First-principles data

At the r²SCAN level, an O atom (bonded to 2 Ga and 1 Zn; 3.20 Å from the defect) at interstitial H (charge +1; as a hydroxyl; nearest metals Zn at 2.4 Å, In at 2.7 Å, In at 2.8 Å, Zn at 2.9 Å and Ga at 3.2 Å) in amorphous In-Ga-Zn-O (In:Ga:Zn = 1:4:1) (remark: not checked against measurements; a learned potential made the glass; without the cell's charged background, about 0.2 eV higher per unit of positive charge; with the core hole its sign may differ) shows an initial-state O 1s binding energy relative to the average for oxygen in the defect-free film of 0.34 eV and an initial-state O 1s core-level shift (CLS) from the same atom's binding energy in the pristine structure of 0.11 eV.

At the r²SCAN level, an O atom (bonded to 4 Zn; 3.09 Å from the defect) at interstitial H (charge -1; as a hydroxyl; nearest metals Zn at 2.2 Å, Zn at 2.4 Å, Zn at 2.4 Å, Zn at 2.4 Å and Zn at 2.8 Å) in amorphous Ga-Zn oxide (Ga:Zn = 1:5) (remark: not checked against measurements; a learned potential made the glass; it may ionize in a larger cell; metals trap two of the electrons, and in HSE06 such forms are almost never as stable as charge +1; includes a lasting rearrangement of the glass; without the cell's charged background, about 0.2 eV higher per unit of positive charge; with the core hole its sign may differ) shows an initial-state O 1s binding energy relative to the average for oxygen in the defect-free film of -0.05 eV and an initial-state O 1s core-level shift (CLS) from the same atom's binding energy in the pristine structure of -0.01 eV.

According to r²SCAN, an O atom (bonded to 3 Ga; 2.04 Å from the defect) at an O vacancy with two H 4.0 and 5.8 Å away (charge +2; as one H on metal and a hydroxyl; the missing O was bonded to 3 Ga; the metals nearest to the vacant site are Ga at 2.1 Å, Ga at 2.2 Å, Ga at 2.6 Å, Ga at 2.8 Å and Ga at 3.0 Å) in amorphous indium-gallium oxide (1:5 In:Ga) (remark: not checked against measurements; a learned potential made the glass; includes a lasting rearrangement of the glass; without the cell's charged background, about 0.2 eV higher per unit of positive charge; with the core hole its sign may differ) has an initial-state O 1s binding energy relative to the average for oxygen in the defect-free film of 1.06 eV and an initial-state O 1s core-level shift (CLS) from the same atom's binding energy in the pristine structure of 0.70 eV.

At the r²SCAN level, an O atom (bonded to 1 In and 2 Ga; 2.33 Å from the defect) at an O vacancy holding two H (charge +2; as one H on metal and a hydroxyl; the missing O was bonded to 2 In and 1 Ga; nearest metals Ga at 1.9 Å, In at 2.7 Å, Ga at 3.0 Å, Ga at 3.2 Å and In at 3.4 Å) in amorphous indium-gallium oxide (1:2 In:Ga) (remark: not checked against measurements; a learned potential made the glass; without the cell's charged background, about 0.2 eV higher per unit of positive charge; with the core hole its sign may differ) shows an initial-state O 1s binding energy relative to the average for oxygen in the defect-free film of 0.19 eV and an initial-state O 1s core-level shift (CLS) from the same atom's binding energy in the pristine structure of 0.42 eV.

At the r²SCAN level, an O atom (neighbours Ga at 1.82 Å (which has 4 O), Ga at 1.83 Å (4 O), Zn at 1.96 Å (4 O)) in amorphous Ga-Zn oxide (Ga:Zn = 1:1) (defect-free, quenched sample 3) (remark: not checked against measurements; a learned potential made the glass) shows an initial-state O 1s binding energy relative to the average for oxygen in the defect-free film of -0.04 eV.

According to r²SCAN, an O atom (bonded to 3 Ga; 2.96 Å from the defect) at interstitial H (charge -1; as a hydroxyl; nearest metals Ga at 2.5 Å, Ga at 2.6 Å, Ga at 2.9 Å, Ga at 3.2 Å and Ga at 3.2 Å) in amorphous Ga2O3 (remark: not checked against measurements; a learned potential made the glass; it may ionize in a larger cell; metals trap two of the electrons; without the cell's charged background, about 0.2 eV higher per unit of positive charge; with the core hole its sign may differ) has an initial-state O 1s binding energy relative to the average for oxygen in the defect-free film of 0.70 eV and an initial-state O 1s core-level shift (CLS) from the same atom's binding energy in the pristine structure of 0.00 eV.

According to r²SCAN, an O atom (bonded to 2 In and 2 Ga; 2.82 Å from the defect) at an O vacancy with one H 3.5 Å away (charge -1; as H on metal; the missing O was bonded to 1 Ga and 3 Zn; the metals nearest to the vacant site are Zn at 1.5 Å, Ga at 1.7 Å, Zn at 2.0 Å, In at 3.3 Å and Ga at 3.5 Å) in amorphous In-Ga-Zn-O (In:Ga:Zn = 3:2:1) (remark: not checked against measurements; a learned potential made the glass; metals trap two of the electrons, and in HSE06 such forms are almost never as stable as charge +1; without the cell's charged background, about 0.2 eV higher per unit of positive charge; with the core hole its sign may differ) has an initial-state O 1s binding energy relative to the average for oxygen in the defect-free film of 0.54 eV and an initial-state O 1s core-level shift (CLS) from the same atom's binding energy in the pristine structure of -0.04 eV.

According to r²SCAN, an O atom (bonded to 3 In; 3.13 Å from the defect) at an O vacancy with one H 3.3 Å away (charge -1; as H on metal; the missing O was bonded to 2 Ga and 1 Zn; the metals nearest to the vacant site are Ga at 1.6 Å, In at 2.0 Å, Ga at 2.2 Å, Zn at 3.3 Å and In at 3.7 Å) in amorphous In-Ga-Zn-O (In:Ga:Zn = 10:1:1) (remark: not checked against measurements; a learned potential made the glass; it may ionize in a larger cell; metals trap two of the electrons, and in HSE06 such forms are almost never as stable as charge +1; includes a lasting rearrangement of the glass; without the cell's charged background, about 0.2 eV higher per unit of positive charge; with the core hole its sign may differ) has an initial-state O 1s binding energy relative to the average for oxygen in the defect-free film of -0.24 eV and an initial-state O 1s core-level shift (CLS) from the same atom's binding energy in the pristine structure of -0.02 eV.

According to r²SCAN, an O atom (bonded to 3 In; 3.56 Å from the defect) at interstitial H (charge -1; as H on metal; nearest metals Zn at 1.7 Å, In at 2.0 Å, Zn at 2.5 Å, In at 3.1 Å and In at 3.3 Å) in amorphous indium-zinc oxide (2:1 In:Zn) (remark: not checked against measurements; a learned potential made the glass; usually not the lowest form at this charge; includes a lasting rearrangement of the glass; without the cell's charged background, about 0.2 eV higher per unit of positive charge; with the core hole its sign may differ) has an initial-state O 1s binding energy relative to the average for oxygen in the defect-free film of -0.06 eV and an initial-state O 1s core-level shift (CLS) from the same atom's binding energy in the pristine structure of 0.04 eV.

At the r²SCAN level, an O atom (bonded to 1 In and 3 Zn; to 1 In and 2 Zn without the defect; 3.81 Å from the defect) at interstitial H (charge -1; as a hydroxyl; nearest metals Zn at 2.4 Å, Zn at 2.4 Å, Zn at 2.4 Å, Ga at 2.6 Å and In at 2.7 Å) in amorphous In-Ga-Zn-O (In:Ga:Zn = 1:3:2) (remark: not checked against measurements; a learned potential made the glass; metals trap two of the electrons, and in HSE06 such forms are almost never as stable as charge +1; includes a lasting rearrangement of the glass; without the cell's charged background, about 0.2 eV higher per unit of positive charge; with the core hole its sign may differ) shows an initial-state O 1s binding energy relative to the average for oxygen in the defect-free film of -0.46 eV and an initial-state O 1s core-level shift (CLS) from the same atom's binding energy in the pristine structure of 0.24 eV.

According to r²SCAN, an O atom (bonded to 2 In and 2 Zn; 2.66 Å from the defect) at interstitial H (charge -1; as H on metal; nearest metals In at 1.9 Å, In at 2.0 Å, In at 2.9 Å, Zn at 3.1 Å and Zn at 3.4 Å) in amorphous indium-zinc oxide (5:1 In:Zn) (remark: not checked against measurements; a learned potential made the glass; usually not the lowest form at this charge; without the cell's charged background, about 0.2 eV higher per unit of positive charge; with the core hole its sign may differ) has an initial-state O 1s binding energy relative to the average for oxygen in the defect-free film of 0.37 eV and an initial-state O 1s core-level shift (CLS) from the same atom's binding energy in the pristine structure of -0.23 eV.

At the r²SCAN level, an O atom (bonded to 4 In; 3.18 Å from the defect) at an O vacancy with one H 2.8 Å away (charge -1; as H on metal; the missing O was bonded to 3 In; the metals nearest to the vacant site are In at 1.6 Å, In at 1.8 Å, In at 2.3 Å, In at 3.2 Å and Ga at 3.6 Å) in amorphous In-Ga-Zn-O (In:Ga:Zn = 3:1:1) (remark: not checked against measurements; a learned potential made the glass; it may ionize in a larger cell; metals trap two of the electrons, and in HSE06 such forms are almost never as stable as charge +1; without the cell's charged background, about 0.2 eV higher per unit of positive charge; with the core hole its sign may differ) shows an initial-state O 1s binding energy relative to the average for oxygen in the defect-free film of -0.16 eV and an initial-state O 1s core-level shift (CLS) from the same atom's binding energy in the pristine structure of -0.07 eV.

According to r²SCAN, an O atom (bonded to 1 In and 3 Zn; 3.72 Å from the defect) at an O vacancy (charge +2; the missing O was bonded to 1 In and 3 Zn; nearest metals Zn at 2.1 Å, Zn at 2.3 Å, In at 2.6 Å, Zn at 2.9 Å and Zn at 2.9 Å) in amorphous indium-zinc oxide (1:2 In:Zn) (remark: not checked against measurements; a learned potential made the glass; without the cell's charged background, about 0.2 eV higher per unit of positive charge; with the core hole its sign may differ) has an initial-state O 1s binding energy relative to the average for oxygen in the defect-free film of 0.21 eV and an initial-state O 1s core-level shift (CLS) from the same atom's binding energy in the pristine structure of -0.07 eV.

According to r²SCAN, an O atom (bonded to 1 In and 2 Ga; 3.67 Å from the defect) at an O vacancy holding one H (charge -1; as H on metal; the missing O was bonded to 1 In and 2 Ga; nearest metals In at 1.8 Å, Ga at 1.8 Å, Ga at 2.4 Å, Zn at 2.8 Å and In at 2.9 Å) in amorphous In-Ga-Zn-O (In:Ga:Zn = 2:3:1) (remark: not checked against measurements; a learned potential made the glass; metals trap two of the electrons, and in HSE06 such forms are almost never as stable as charge +1; without the cell's charged background, about 0.2 eV higher per unit of positive charge; with the core hole its sign may differ) has an initial-state O 1s binding energy relative to the average for oxygen in the defect-free film of -0.03 eV and an initial-state O 1s core-level shift (CLS) from the same atom's binding energy in the pristine structure of 0.02 eV.

At the r²SCAN level, an O atom (bonded to 3 Ga; 3.00 Å from the defect) at an O vacancy with two H 3.4 and 5.8 Å away (charge +2; as one H on metal and a hydroxyl; the missing O was bonded to 2 Ga and 1 Zn; the metals nearest to the vacant site are Ga at 1.7 Å, Ga at 2.0 Å, Zn at 2.2 Å, Ga at 3.3 Å and Zn at 3.4 Å) in amorphous gallium-zinc oxide (2:1 Ga:Zn) (remark: not checked against measurements; a learned potential made the glass; includes a lasting rearrangement of the glass; without the cell's charged background, about 0.2 eV higher per unit of positive charge; with the core hole its sign may differ) shows an initial-state O 1s binding energy relative to the average for oxygen in the defect-free film of 0.55 eV and an initial-state O 1s core-level shift (CLS) from the same atom's binding energy in the pristine structure of 0.13 eV.

According to r²SCAN, an O atom (bonded to 2 Ga and 1 Zn; 2.51 Å from the defect) at an O vacancy with one H 2.4 Å away (charge -1; as H on metal; the missing O was bonded to 1 In, 1 Ga and 2 Zn; the metals nearest to the vacant site are Zn at 1.5 Å, Zn at 1.6 Å, In at 2.0 Å, Ga at 3.0 Å and Ga at 3.6 Å) in amorphous In-Ga-Zn-O (In:Ga:Zn = 1:1:2) (remark: not checked against measurements; a learned potential made the glass; it may ionize in a larger cell; metals trap two of the electrons, and in HSE06 such forms are almost never as stable as charge +1; includes a lasting rearrangement of the glass; without the cell's charged background, about 0.2 eV higher per unit of positive charge; with the core hole its sign may differ) has an initial-state O 1s binding energy relative to the average for oxygen in the defect-free film of -0.86 eV and an initial-state O 1s core-level shift (CLS) from the same atom's binding energy in the pristine structure of -0.38 eV.

According to r²SCAN, an O atom (bonded to 4 Zn; 3.02 Å from the defect) at an O vacancy with one H 4.1 Å away (charge -1; as H on metal; the missing O was bonded to 1 In and 3 Zn; the metals nearest to the vacant site are In at 1.4 Å, Zn at 1.8 Å, Zn at 2.1 Å, Zn at 2.7 Å and Zn at 3.3 Å) in amorphous In-Zn oxide (In:Zn = 1:3) (remark: not checked against measurements; a learned potential made the glass; it may ionize in a larger cell; metals trap two of the electrons, and in HSE06 such forms are almost never as stable as charge +1; without the cell's charged background, about 0.2 eV higher per unit of positive charge; with the core hole its sign may differ) has an initial-state O 1s binding energy relative to the average for oxygen in the defect-free film of -0.42 eV and an initial-state O 1s core-level shift (CLS) from the same atom's binding energy in the pristine structure of 0.12 eV.

According to r²SCAN, an O atom (bonded to 3 Ga; 2.66 Å from the defect) at an O vacancy with one H 2.1 Å away (charge -1; as H on metal; the missing O was bonded to 3 Ga; the metals nearest to the vacant site are Ga at 1.5 Å, Ga at 1.7 Å, Ga at 2.5 Å, Ga at 3.5 Å and Zn at 3.5 Å) in amorphous gallium-zinc oxide (5:1 Ga:Zn) (remark: not checked against measurements; a learned potential made the glass; metals trap two of the electrons; without the cell's charged background, about 0.2 eV higher per unit of positive charge; with the core hole its sign may differ) has an initial-state O 1s binding energy relative to the average for oxygen in the defect-free film of -0.38 eV and an initial-state O 1s core-level shift (CLS) from the same atom's binding energy in the pristine structure of -0.11 eV.

At the r²SCAN level, an O atom (bonded to 4 In; 3.75 Å from the defect) at an O vacancy (charge +2; the missing O was bonded to 4 In; nearest metals In at 2.2 Å, In at 2.4 Å, In at 2.7 Å, In at 2.7 Å and In at 3.3 Å) in amorphous indium-gallium oxide (3:1 In:Ga) (remark: not checked against measurements; a learned potential made the glass; includes a lasting rearrangement of the glass; without the cell's charged background, about 0.2 eV higher per unit of positive charge; with the core hole its sign may differ) shows an initial-state O 1s binding energy relative to the average for oxygen in the defect-free film of 0.23 eV and an initial-state O 1s core-level shift (CLS) from the same atom's binding energy in the pristine structure of 0.19 eV.

At the r²SCAN level, an O atom (bonded to 3 Ga; to 3 Ga and 1 Zn without the defect; 2.93 Å from the defect) at interstitial H (charge -1; as H on metal; nearest metals Ga at 1.5 Å, Zn at 2.3 Å, Ga at 3.1 Å, Ga at 3.2 Å and Ga at 3.2 Å) in amorphous In-Ga-Zn-O (In:Ga:Zn = 1:2:1) (remark: not checked against measurements; a learned potential made the glass; usually not the lowest form at this charge; without the cell's charged background, about 0.2 eV higher per unit of positive charge; with the core hole its sign may differ) shows an initial-state O 1s binding energy relative to the average for oxygen in the defect-free film of 0.49 eV and an initial-state O 1s core-level shift (CLS) from the same atom's binding energy in the pristine structure of 0.54 eV.

According to r²SCAN, an O atom (bonded to 2 Ga and 1 Zn; 3.76 Å from the defect) at interstitial H (charge -1; as a hydroxyl; nearest metals Ga at 2.5 Å, Zn at 2.7 Å, Ga at 2.8 Å, Zn at 2.9 Å and In at 2.9 Å) in amorphous In-Ga-Zn-O (In:Ga:Zn = 1:3:6) (remark: not checked against measurements; a learned potential made the glass; metals trap two of the electrons, and in HSE06 such forms are almost never as stable as charge +1; includes a lasting rearrangement of the glass; without the cell's charged background, about 0.2 eV higher per unit of positive charge; with the core hole its sign may differ) has an initial-state O 1s binding energy relative to the average for oxygen in the defect-free film of -0.06 eV and an initial-state O 1s core-level shift (CLS) from the same atom's binding energy in the pristine structure of 0.06 eV.

At the r²SCAN level, an O atom (bonded to 2 Ga and 1 Zn; 2.48 Å from the defect) at an O vacancy with one H 4.3 Å away (charge +1; as H on metal; the missing O was bonded to 3 Ga and 1 Zn; the metals nearest to the vacant site are Ga at 2.1 Å, Zn at 2.2 Å, Ga at 2.4 Å, Ga at 2.5 Å and Ga at 3.1 Å) in amorphous InGaZnO4 of low density (5.53 g/cm³) (remark: not checked against measurements; a learned potential made the glass; the structure isn't a minimum in HSE06; without the cell's charged background, about 0.2 eV higher per unit of positive charge; with the core hole its sign may differ) shows an initial-state O 1s binding energy relative to the average for oxygen in the defect-free film of 0.32 eV and an initial-state O 1s core-level shift (CLS) from the same atom's binding energy in the pristine structure of 0.50 eV.

At the r²SCAN level, an O atom (bonded to 3 In and 1 Zn; 3.73 Å from the defect) at interstitial H (charge -1; as a hydroxyl; nearest metals Ga at 2.5 Å, Ga at 2.5 Å, In at 2.6 Å, In at 2.7 Å and In at 2.8 Å) in amorphous In-Ga-Zn oxide (In:Ga:Zn = 4:1:1) (remark: not checked against measurements; a learned potential made the glass; the structure isn't a minimum in HSE06; metals trap two of the electrons, and in HSE06 such forms are almost never as stable as charge +1; without the cell's charged background, about 0.2 eV higher per unit of positive charge; with the core hole its sign may differ) shows an initial-state O 1s binding energy relative to the average for oxygen in the defect-free film of 0.48 eV and an initial-state O 1s core-level shift (CLS) from the same atom's binding energy in the pristine structure of 0.29 eV.

At the r²SCAN level, an O atom (bonded to 3 In and 1 Ga; 3.42 Å from the defect) at an O vacancy (charge +2; the missing O was bonded to 1 Ga and 3 Zn; nearest metals Zn at 2.3 Å, Zn at 2.4 Å, Zn at 2.6 Å, Ga at 3.0 Å and Zn at 3.4 Å) in amorphous In-Ga-Zn oxide (In:Ga:Zn = 2:1:3) (remark: not checked against measurements; a learned potential made the glass; without the cell's charged background, about 0.2 eV higher per unit of positive charge; with the core hole its sign may differ) shows an initial-state O 1s binding energy relative to the average for oxygen in the defect-free film of 0.00 eV and an initial-state O 1s core-level shift (CLS) from the same atom's binding energy in the pristine structure of -0.15 eV.

According to r²SCAN, an O atom (bonded to 2 In and 1 Ga; 3.92 Å from the defect) at an O vacancy (charge +2; the missing O was bonded to 1 In and 2 Ga; nearest metals Ga at 1.9 Å, Ga at 2.1 Å, In at 2.4 Å, In at 3.4 Å and In at 3.6 Å) in amorphous indium-gallium oxide (1:1 In:Ga) (remark: not checked against measurements; a learned potential made the glass; without the cell's charged background, about 0.2 eV higher per unit of positive charge; with the core hole its sign may differ) has an initial-state O 1s binding energy relative to the average for oxygen in the defect-free film of 0.41 eV and an initial-state O 1s core-level shift (CLS) from the same atom's binding energy in the pristine structure of 0.06 eV.

At the r²SCAN level, an O atom (bonded to 1 Ga and 3 Zn; 2.45 Å from the defect) at interstitial H (charge -1; as H on metal; nearest metals Zn at 1.7 Å, Zn at 1.7 Å, Zn at 2.6 Å, Ga at 2.7 Å and Zn at 2.7 Å) in amorphous gallium-zinc oxide (1:2 Ga:Zn) (remark: not checked against measurements; a learned potential made the glass; usually not the lowest form at this charge; without the cell's charged background, about 0.2 eV higher per unit of positive charge; with the core hole its sign may differ) shows an initial-state O 1s binding energy relative to the average for oxygen in the defect-free film of -0.21 eV and an initial-state O 1s core-level shift (CLS) from the same atom's binding energy in the pristine structure of -0.51 eV.

At the r²SCAN level, an O atom (bonded to 3 In and 1 Zn; 3.49 Å from the defect) at interstitial H (charge -1; as a hydroxyl; nearest metals Zn at 2.2 Å, Zn at 2.4 Å, In at 2.5 Å, Zn at 2.7 Å and In at 2.7 Å) in amorphous In-Ga-Zn-O (In:Ga:Zn = 5:1:6) (remark: not checked against measurements; a learned potential made the glass; it may ionize in a larger cell; metals trap two of the electrons, and in HSE06 such forms are almost never as stable as charge +1; without the cell's charged background, about 0.2 eV higher per unit of positive charge; with the core hole its sign may differ) shows an initial-state O 1s binding energy relative to the average for oxygen in the defect-free film of 0.12 eV and an initial-state O 1s core-level shift (CLS) from the same atom's binding energy in the pristine structure of 0.07 eV.

According to r²SCAN, an O atom (bonded to 1 In and 2 Zn; to 1 In and 3 Zn without the defect; 3.32 Å from the defect) at interstitial H (charge -1; as a hydroxyl; nearest metals Zn at 2.0 Å, Zn at 2.3 Å, Zn at 2.5 Å, Zn at 2.5 Å and Zn at 2.8 Å) in amorphous In-Zn oxide (In:Zn = 1:5) (remark: not checked against measurements; a learned potential made the glass; it may ionize in a larger cell; metals trap two of the electrons, and in HSE06 such forms are almost never as stable as charge +1; without the cell's charged background, about 0.2 eV higher per unit of positive charge; with the core hole its sign may differ) has an initial-state O 1s binding energy relative to the average for oxygen in the defect-free film of -0.29 eV and an initial-state O 1s core-level shift (CLS) from the same atom's binding energy in the pristine structure of -0.42 eV.

According to r²SCAN, an O atom (neighbours Ga at 1.92 Å (which has 4 O), In at 2.23 Å (6 O), In at 2.27 Å (5 O), In at 2.40 Å (6 O); 2.77 Å from the defect) at an O vacancy holding one H (charge +1; as H on metal; the missing O was bonded to 1 In and 2 Ga; nearest metals Ga at 1.9 Å, Ga at 2.5 Å, In at 2.6 Å, In at 2.9 Å and Ga at 3.6 Å) in amorphous indium-gallium oxide (2:1 In:Ga) (remark: not checked against measurements; a learned potential made the glass; without the cell's charged background, about 0.2 eV higher per unit of positive charge; with the core hole its sign may differ) has an initial-state O 1s binding energy relative to the average for oxygen in the defect-free film of 0.83 eV and an initial-state O 1s core-level shift (CLS) from the same atom's binding energy in the pristine structure of 0.24 eV.